Computed values

With r²SCAN, we obtain for the point defect Ru$_\text{Hf}$ in m-HfO$_{2}$ (spin-polarized, total moment 1 μB at charge state -1 and 0 μB at charge state -2) (remark: such energies were too low in their lab check) a vertical luminescence energy for conduction-band electron capture, initial defect charge -1 of 0.32 eV and an E$_{opt}$ (vertical), electron photoionization to the conduction band from charge -2 of 2.07 eV.